First-principles data

* BaSrTiSnO$_{6}$ (P4$_{2}$/mmc, tetragonal): PBE E$_{f}$ -2.65 eV/atom